With r²SCAN+rVV10, we obtain for C24H36N2O4S2 in No. 2 a valence-band separation Ev1 − Ev2 of 0.29 eV.
Calculations on intermetallic CuGa3 in No. 123 with r²SCAN yield a bare intraband plasma frequency ħω_p of 9.91 eV, a lowest unscreened intraband plasma energy over electric-field directions of 8.18 eV, a lowest plasmon excitation energy of 14.31 eV, a plasmonic FOM (−Re ε/Im ε) at 633 nm of 1.7, a fraction of incident sunlight absorbed by an opaque specimen of 13 % and a daylight transmittance of a 10 nm film of 9 %.
With r²SCAN+rVV10, we obtain for the bismuth gallium chloride Bi5Ga3Cl12 in No. 167 a second-order elastic constant C11 of 32.2 GPa, a second-order elastic constant C12 of 15.0 GPa, a second-order elastic constant C13 of 13.8 GPa, a second-order elastic constant C33 of 29.9 GPa, a second-order elastic constant C44 of 2.9 GPa and a second-order elastic constant C14 of 0.9 GPa.
Calculations on intermetallic Ba4PdCu3 in No. 25 with r²SCAN yield an electric field gradient (EFG) Vzz at palladium nuclei of 6.89 ×10²¹ V/m², a ηQ(Pd) of 0.61, a Pd quadrupolar coupling constant CQ (absolute value) of 110 MHz and a highest NQR transition frequency for Pd of 31.1 MHz.
With r²SCAN, we obtain for Ni2B in C2/m an interband ε2 at 3 eV of 12 and an interband ε2 at 5 eV of 7.7.
With r²SCAN, we obtain for AlCr4S8 in F-43m a g(EF) of 0.70 per eV per atom.
Calculations on the potassium sodium cadmium oxide KNaCd3O4 in No. 8 with r²SCAN yield a calculated direct gap Eg^dir of 0.83 eV.
Calculations on intermetallic MoPdPt in No. 47 with r²SCAN yield a L* (CIELAB colour) of 82, a colour parameter a* of 1, a b* of -4 and a chroma in the CIE L*a*b* colour space of 4.
With r²SCAN+rVV10 shifted to the HSE06 gap, we obtain for C24H35I2NO5 in No. 1 a RI at 589 nm (vibration direction 30° from b) of 1.63, a RI at 589 nm (23° from the c axis) of 1.69 and an index of refraction at 35° to the a-axis for a wavelength of 589 nm of 1.81.
Calculations on intermetallic FeCu4Zn5 in No. 123 with r²SCAN yield a 3d orbital population per Fe atom (occupied states) of 6.9, a barycentre of the filled part of the Fe 3d band referenced to the Fermi energy of -2.74 eV, a 3d orbital population per Cu atom (occupied states) of 9.8, a barycentre of the filled part of the Cu 3d band referenced to the Fermi energy of -3.41 eV, a 3d orbital population per Zn atom (occupied states) of 10 and a barycentre of the filled part of the Zn 3d band referenced to the Fermi energy of -7.75 eV.
Calculations on Sc3NS2 in No. 164 with r²SCAN yield a R at λ = 450 nm of 12 %, a R at λ = 550 nm of 21 %, a R at λ = 633 nm of 45 % and a R at λ = 650 nm of 50 %.
With r²SCAN, we obtain for SrIr2Zn9 in I41/amd a Re(ε) at 633 nm of -7.5 and an imaginary part of the dielectric constant at a wavelength of 633 nm of 16.
Calculations on the sodium thallium manganese iodide NaTlMn2I8 in No. 147 with r²SCAN+U+rVV10 yield a μ_0M_s of 0.20 T and a spin polarisation at the Fermi level of 100 %.
Calculations on Ni2PtAu in P4/mmm with r²SCAN yield a Ni 3d partial density of states at the Fermi level per eV per Ni atom of 1.34, a Pt 5d partial density of states at the Fermi level per eV per Pt atom of 0.65 and an Au 5d partial density of states at the Fermi level per eV per Au atom of 0.12.
Calculations on HgTeO3 in No. 2 with r²SCAN + spin-orbit coupling yield an energy separation of the spin-split valence bands of 0.00 meV, a linear-in-k valence-band spin-splitting parameter of 0.00 eV Å, a spin splitting ΔCB of 0.00 meV and a spin-splitting parameter α of the conduction band of 0.00 eV Å.
Calculations on the calcium lanthanum nitride CaLa2N in No. 160 with r²SCAN+rVV10 yield a N quadrupolar coupling constant CQ (absolute value) of 0.036 MHz and a highest NQR transition frequency for N of 0.027 MHz.